Relaxed structures from a DFT study of these cases:
- atomic F on the Mo(100) surface; 1.3 F atoms/nm²
- subsurface interstitial F under the Mo(100) surface; 1.3 F atoms/nm²
- inward diffusion of F at the Mo(100) surface; 1.3 F atoms/nm²
- outward diffusion of F at the Mo(100) surface; 1.3 F atoms/nm²
- the transition state for diffusion of F into the Mo(100) surface; 1.3 F atoms/nm²

They can include metastable forms, forms that only their symmetry keeps from distorting, and reference structures, such as a clean host or a free molecule. Many lattices were held, and may come from another functional. Learned potentials proposed many of the starting structures, and made any amorphous part.

A slab (1 F and 56 Mo atoms), relaxed in rev-vdW-DF2 with the first 16 atoms held:
57
Lattice="8.9059 0 0 0 8.9059 0 0 0 22.9" pbc="T T F"
Mo 2.227 0 5.5
Mo 6.679 0 5.5
Mo 0 2.227 5.5
Mo 4.453 2.227 5.5
Mo 2.227 4.453 5.5
Mo 6.679 4.453 5.5
Mo 0 6.679 5.5
Mo 4.453 6.679 5.5
Mo 0 0 7.074
Mo 4.453 0 7.074
Mo 2.227 2.227 7.074
Mo 6.679 2.227 7.074
Mo 0 4.453 7.074
Mo 4.453 4.453 7.074
Mo 2.227 6.679 7.074
Mo 6.679 6.679 7.074
Mo 2.228 0 8.621
Mo 6.681 0 8.626
Mo 4.453 2.227 8.622
Mo 8.903 2.226 8.624
Mo 2.226 4.452 8.622
Mo 6.683 4.453 8.624
Mo 4.452 6.679 8.621
Mo 8.905 6.68 8.626
Mo 0 0 10.21
Mo 4.453 0 10.212
Mo 2.226 2.227 10.214
Mo 6.68 2.228 10.215
Mo 0 4.452 10.215
Mo 4.453 4.452 10.214
Mo 2.226 6.679 10.212
Mo 6.68 6.679 10.21
Mo 6.681 0.002 11.784
Mo 4.45 2.221 11.776
Mo 8.9 2.227 11.778
Mo 2.23 4.457 11.775
Mo 6.685 4.453 11.779
Mo 4.451 6.685 11.763
Mo 8.904 6.677 11.785
Mo 2.229 8.9 11.763
Mo 0.022 0.005 13.368
Mo 4.464 0.002 13.375
Mo 2.218 2.218 13.353
Mo 6.634 2.229 13.38
Mo 0.046 4.45 13.38
Mo 4.462 4.461 13.354
Mo 2.216 6.677 13.377
Mo 6.657 6.674 13.367
Mo 8.663 2.222 14.805
Mo 6.923 4.458 14.806
Mo 4.274 6.705 14.788
Mo 8.694 6.714 14.813
Mo 2.406 8.878 14.788
Mo 6.892 8.872 14.812
Mo 4.217 2.302 14.871
Mo 2.465 4.375 14.868
F 3.336 3.337 16.534

A slab (1 F and 56 Mo atoms), relaxed in rev-vdW-DF2 with the first 16 atoms held:
57
Lattice="8.9059 0 0 0 8.9059 0 0 0 22.9" pbc="T T F"
Mo 2.227 0 5.5
Mo 6.679 0 5.5
Mo 0 2.227 5.5
Mo 4.453 2.227 5.5
Mo 2.227 4.453 5.5
Mo 6.679 4.453 5.5
Mo 0 6.679 5.5
Mo 4.453 6.679 5.5
Mo 0 0 7.074
Mo 4.453 0 7.074
Mo 2.227 2.227 7.074
Mo 6.679 2.227 7.074
Mo 0 4.453 7.074
Mo 4.453 4.453 7.074
Mo 2.227 6.679 7.074
Mo 6.679 6.679 7.074
Mo 2.227 0.003 8.624
Mo 6.679 0.001 8.627
Mo 0 2.224 8.626
Mo 4.453 2.225 8.626
Mo 2.226 4.454 8.616
Mo 6.679 4.453 8.619
Mo 0 6.679 8.619
Mo 4.453 6.679 8.618
Mo 0.001 0.002 10.211
Mo 4.452 0.003 10.21
Mo 2.227 2.227 10.218
Mo 6.679 2.227 10.21
Mo 0.001 4.452 10.216
Mo 4.453 4.451 10.218
Mo 2.227 6.681 10.215
Mo 6.679 6.681 10.213
Mo 2.226 0 11.772
Mo 0.003 2.229 11.788
Mo 4.45 2.23 11.787
Mo 2.226 4.462 11.762
Mo 6.679 4.46 11.751
Mo 0 6.672 11.759
Mo 4.453 6.672 11.756
Mo 6.68 8.904 11.783
Mo 2.226 2.274 13.379
Mo 6.68 2.263 13.361
Mo 0.006 4.459 13.382
Mo 4.445 4.461 13.384
Mo 2.225 6.683 13.381
Mo 6.68 6.676 13.389
Mo 0.005 8.871 13.365
Mo 4.447 8.87 13.363
Mo 2.227 0.24 14.809
Mo 6.673 0.219 14.819
Mo 4.499 1.977 14.819
Mo 8.867 1.976 14.818
Mo 6.673 4.531 14.765
Mo 4.473 6.602 14.767
Mo 8.893 6.59 14.769
Mo 2.223 4.587 14.887
F 2.233 4.572 16.805

A slab (1 F and 56 Mo atoms), relaxed in rev-vdW-DF2 with the first 16 atoms held:
57
Lattice="8.9059 0 0 0 8.9059 0 0 0 22.9" pbc="T T F"
Mo 2.227 0 5.5
Mo 6.679 0 5.5
Mo 0 2.227 5.5
Mo 4.453 2.227 5.5
Mo 2.227 4.453 5.5
Mo 6.679 4.453 5.5
Mo 0 6.679 5.5
Mo 4.453 6.679 5.5
Mo 0 0 7.074
Mo 4.453 0 7.074
Mo 2.227 2.227 7.074
Mo 6.679 2.227 7.074
Mo 0 4.453 7.074
Mo 4.453 4.453 7.074
Mo 2.227 6.679 7.074
Mo 6.679 6.679 7.074
Mo 2.229 0 8.62
Mo 4.451 2.227 8.625
Mo 8.904 2.226 8.621
Mo 2.227 4.454 8.621
Mo 6.68 4.452 8.62
Mo 0 6.679 8.621
Mo 4.452 6.681 8.62
Mo 6.681 8.905 8.625
Mo 0.001 0 10.212
Mo 4.455 0.002 10.215
Mo 2.226 2.227 10.213
Mo 6.677 2.224 10.215
Mo 0 4.451 10.214
Mo 4.453 4.453 10.213
Mo 2.227 6.682 10.214
Mo 6.68 6.679 10.213
Mo 2.236 0.01 11.762
Mo 4.445 2.238 11.78
Mo 8.897 2.217 11.763
Mo 6.668 4.448 11.758
Mo 2.228 4.457 11.776
Mo 4.464 6.684 11.758
Mo 8.905 6.675 11.777
Mo 6.687 8.895 11.781
Mo 4.474 0.011 13.38
Mo 2.196 2.244 13.371
Mo 6.657 2.215 13.379
Mo 8.891 4.431 13.358
Mo 4.456 4.476 13.387
Mo 2.243 6.701 13.359
Mo 6.677 6.656 13.386
Mo 0.031 8.888 13.369
Mo 2.411 0.079 14.79
Mo 8.717 2.147 14.793
Mo 4.236 2.339 14.814
Mo 6.784 4.39 14.773
Mo 2.257 4.501 14.839
Mo 8.867 6.637 14.842
Mo 4.354 6.743 14.771
Mo 6.902 8.792 14.817
F 1.109 5.566 16.32

A slab (1 F and 56 Mo atoms), relaxed in rev-vdW-DF2 with the first 16 atoms held:
57
Lattice="8.9059 0 0 0 8.9059 0 0 0 22.9" pbc="T T F"
Mo 2.227 0 5.5
Mo 6.679 0 5.5
Mo 0 2.227 5.5
Mo 4.453 2.227 5.5
Mo 2.227 4.453 5.5
Mo 6.679 4.453 5.5
Mo 0 6.679 5.5
Mo 4.453 6.679 5.5
Mo 0 0 7.074
Mo 4.453 0 7.074
Mo 2.227 2.227 7.074
Mo 6.679 2.227 7.074
Mo 0 4.453 7.074
Mo 4.453 4.453 7.074
Mo 2.227 6.679 7.074
Mo 6.679 6.679 7.074
Mo 2.227 0 8.628
Mo 6.679 0 8.628
Mo 0 2.226 8.629
Mo 4.453 2.23 8.626
Mo 2.231 4.453 8.624
Mo 6.675 4.453 8.626
Mo 0 6.679 8.628
Mo 4.453 6.676 8.625
Mo 4.451 4.452 10.085
Mo 0.001 0 10.23
Mo 4.454 0 10.227
Mo 2.225 2.224 10.234
Mo 6.682 2.225 10.235
Mo 0.002 4.453 10.226
Mo 2.225 6.682 10.234
Mo 6.682 6.681 10.234
Mo 2.2 0 11.793
Mo 6.708 -0.001 11.791
Mo 4.452 2.131 11.807
Mo 0.001 2.199 11.792
Mo 2.133 4.452 11.801
Mo 6.777 4.452 11.809
Mo 0.001 6.707 11.793
Mo 4.452 6.775 11.805
F 4.47 4.469 12.218
Mo 0.004 4.452 13.344
Mo 4.455 8.902 13.344
Mo 0.001 0.001 13.427
Mo 2.238 2.243 13.441
Mo 6.668 2.236 13.441
Mo 2.239 6.666 13.441
Mo 6.667 6.672 13.443
Mo 4.458 4.441 14.323
Mo 2.296 0.017 14.803
Mo 6.642 0.012 14.8
Mo 8.883 2.272 14.8
Mo 8.889 6.614 14.802
Mo 4.447 2.01 14.93
Mo 2.041 4.458 14.925
Mo 6.897 4.46 14.927
Mo 4.444 6.866 14.923

A slab (1 F and 56 Mo atoms), relaxed in rev-vdW-DF2 with the first 16 atoms held:
57
Lattice="8.9059 0 0 0 8.9059 0 0 0 22.9" pbc="T T F"
Mo 2.227 0 5.5
Mo 6.679 0 5.5
Mo 0 2.227 5.5
Mo 4.453 2.227 5.5
Mo 2.227 4.453 5.5
Mo 6.679 4.453 5.5
Mo 0 6.679 5.5
Mo 4.453 6.679 5.5
Mo 0 0 7.074
Mo 4.453 0 7.074
Mo 2.227 2.227 7.074
Mo 6.679 2.227 7.074
Mo 0 4.453 7.074
Mo 4.453 4.453 7.074
Mo 2.227 6.679 7.074
Mo 6.679 6.679 7.074
Mo 2.228 0 8.645
Mo 6.676 0.016 8.632
Mo 0.004 2.211 8.632
Mo 4.452 2.226 8.645
Mo 2.243 4.447 8.631
Mo 6.665 4.437 8.609
Mo 0.014 6.695 8.609
Mo 4.437 6.685 8.631
Mo 0.134 4.32 10.121
Mo 6.545 6.812 10.12
Mo 0.006 0.013 10.234
Mo 4.436 0.021 10.234
Mo 2.244 2.206 10.234
Mo 6.673 2.214 10.233
Mo 4.44 4.45 10.237
Mo 2.239 6.682 10.236
F 7.792 5.566 11.201
Mo 2.261 0.031 11.825
Mo 4.418 2.196 11.825
Mo 8.896 2.236 11.844
Mo 2.225 4.457 11.842
Mo 4.454 6.675 11.841
Mo 6.689 8.896 11.844
Mo 6.475 4.233 11.979
Mo 0.204 6.899 11.977
Mo 4.444 0.018 13.418
Mo 2.234 2.208 13.417
Mo 0.022 0.075 13.475
Mo 6.657 2.151 13.475
Mo 0.008 4.454 13.496
Mo 4.403 4.469 13.469
Mo 2.276 6.663 13.468
Mo 6.671 6.678 13.496
Mo 4.416 2.418 14.893
Mo 0.009 2.464 14.907
Mo 2.16 4.224 14.905
Mo 6.627 4.199 14.9
Mo 0.052 6.933 14.9
Mo 4.519 6.908 14.905
Mo 2.263 8.714 14.892
Mo 6.671 8.668 14.907

A slab (1 F and 56 Mo atoms), relaxed in rev-vdW-DF2 with the first 16 atoms held:
57
Lattice="8.9059 0 0 0 8.9059 0 0 0 22.9" pbc="T T F"
Mo 2.227 0 5.5
Mo 6.679 0 5.5
Mo 0 2.227 5.5
Mo 4.453 2.227 5.5
Mo 2.227 4.453 5.5
Mo 6.679 4.453 5.5
Mo 0 6.679 5.5
Mo 4.453 6.679 5.5
Mo 0 0 7.074
Mo 4.453 0 7.074
Mo 2.227 2.227 7.074
Mo 6.679 2.227 7.074
Mo 0 4.453 7.074
Mo 4.453 4.453 7.074
Mo 2.227 6.679 7.074
Mo 6.679 6.679 7.074
Mo 0.043 2.273 8.438
Mo 4.424 2.226 8.637
Mo 6.676 4.462 8.642
Mo 8.904 6.65 8.642
Mo 4.451 6.678 8.64
Mo 2.237 8.901 8.637
Mo 6.65 8.877 8.629
Mo 2.228 4.453 8.651
Mo 6.439 2.307 10.236
Mo 4.43 4.485 10.242
Mo 2.259 6.653 10.245
Mo 6.655 6.668 10.239
Mo 0.086 8.665 10.237
Mo 4.444 8.877 10.241
F 8.387 1.704 10.326
Mo 2.262 2.244 10.251
Mo 0.018 4.492 10.258
Mo 2.246 0.013 11.836
Mo 4.419 2.231 11.821
Mo 2.243 4.46 11.833
Mo 0.004 6.654 11.839
Mo 4.455 6.685 11.816
Mo 6.698 4.47 11.851
Mo 6.649 8.866 11.859
Mo 0.092 2.34 12.17
Mo 4.462 0.009 13.429
Mo 6.611 2.238 13.445
Mo 4.478 4.462 13.417
Mo 2.23 6.691 13.416
Mo 6.659 6.682 13.426
Mo 0.047 8.892 13.442
Mo 2.262 2.242 13.516
Mo 0.063 4.507 13.516
Mo 6.933 0.026 14.888
Mo 4.363 2.235 14.863
Mo 8.612 2.254 14.944
Mo 6.89 4.448 14.897
Mo 2.485 4.505 14.9
Mo 4.264 6.697 14.87
Mo 8.678 6.736 14.891
Mo 2.415 8.873 14.878

A slab (1 F and 56 Mo atoms), relaxed in rev-vdW-DF2 with the first 16 atoms held:
57
Lattice="8.9059 0 0 0 8.9059 0 0 0 22.9" pbc="T T F"
Mo 2.227 0 5.5
Mo 6.679 0 5.5
Mo 0 2.227 5.5
Mo 4.453 2.227 5.5
Mo 2.227 4.453 5.5
Mo 6.679 4.453 5.5
Mo 0 6.679 5.5
Mo 4.453 6.679 5.5
Mo 0 0 7.074
Mo 4.453 0 7.074
Mo 2.227 2.227 7.074
Mo 6.679 2.227 7.074
Mo 0 4.453 7.074
Mo 4.453 4.453 7.074
Mo 2.227 6.679 7.074
Mo 6.679 6.679 7.074
Mo 8.857 6.725 8.442
Mo 2.232 0.01 8.637
Mo 4.453 2.226 8.64
Mo 8.904 2.196 8.64
Mo 2.258 4.422 8.625
Mo 6.671 4.451 8.641
Mo 4.482 6.68 8.638
Mo 6.679 0.003 8.656
Mo 4.481 0.031 10.243
Mo 2.257 2.215 10.244
Mo 6.651 2.203 10.239
Mo 8.824 4.208 10.241
Mo 4.468 4.427 10.241
Mo 6.639 6.697 10.248
Mo 2.466 6.764 10.233
Mo 8.892 0.039 10.255
F 0.524 6.151 10.325
Mo 2.219 0.015 11.841
Mo 6.676 0.018 11.846
Mo 4.451 2.229 11.818
Mo 8.899 2.2 11.84
Mo 2.27 4.413 11.844
Mo 4.472 6.689 11.831
Mo 6.677 4.464 11.853
Mo 8.781 6.788 12.151
Mo 4.46 0.025 13.421
Mo 2.206 2.225 13.433
Mo 6.649 2.239 13.421
Mo 0.025 4.439 13.447
Mo 4.469 4.449 13.424
Mo 2.226 6.692 13.433
Mo 0.023 0.05 13.51
Mo 6.585 6.704 13.496
Mo 6.863 0.04 14.915
Mo 4.237 2.245 14.869
Mo 8.667 2.29 14.892
Mo 2.434 4.473 14.874
Mo 6.911 4.474 14.898
Mo 4.23 6.673 14.875
Mo 8.604 6.727 14.948
Mo 2.446 8.891 14.886

A slab (1 F and 56 Mo atoms), relaxed in rev-vdW-DF2 with the first 16 atoms held:
57
Lattice="8.9059 0 0 0 8.9059 0 0 0 22.9" pbc="T T F"
Mo 2.227 0 5.5
Mo 6.679 0 5.5
Mo 0 2.227 5.5
Mo 4.453 2.227 5.5
Mo 2.227 4.453 5.5
Mo 6.679 4.453 5.5
Mo 0 6.679 5.5
Mo 4.453 6.679 5.5
Mo 0 0 7.074
Mo 4.453 0 7.074
Mo 2.227 2.227 7.074
Mo 6.679 2.227 7.074
Mo 0 4.453 7.074
Mo 4.453 4.453 7.074
Mo 2.227 6.679 7.074
Mo 6.679 6.679 7.074
Mo 2.226 0 8.621
Mo 0 2.226 8.621
Mo 4.453 2.229 8.619
Mo 2.228 4.453 8.619
Mo 6.68 4.452 8.626
Mo 4.452 6.68 8.626
Mo 8.904 6.68 8.619
Mo 6.68 8.904 8.619
Mo -0.001 -0.001 10.215
Mo 4.453 0.001 10.212
Mo 2.228 2.228 10.215
Mo 6.68 2.226 10.213
Mo 0.001 4.452 10.212
Mo 4.456 4.456 10.217
Mo 2.226 6.68 10.213
Mo 6.677 6.677 10.217
Mo 2.224 0.003 11.779
Mo 0.003 2.224 11.779
Mo 4.462 2.234 11.755
Mo 6.689 4.444 11.782
Mo 2.234 4.462 11.755
Mo 4.444 6.689 11.782
Mo 8.899 6.67 11.755
Mo 6.67 8.899 11.755
Mo 4.447 0.027 13.377
Mo 2.248 2.248 13.364
Mo 6.686 2.199 13.375
Mo 0.027 4.447 13.377
Mo 4.468 4.468 13.388
Mo 2.199 6.686 13.376
Mo 6.665 6.666 13.389
Mo 8.885 8.885 13.364
Mo 2.214 0.013 14.839
Mo 0.012 2.215 14.839
Mo 4.456 2.344 14.771
Mo 6.853 4.276 14.812
Mo 2.342 4.454 14.771
Mo 8.791 6.678 14.77
Mo 4.277 6.854 14.812
Mo 6.677 8.791 14.77
F 1.115 1.116 16.324
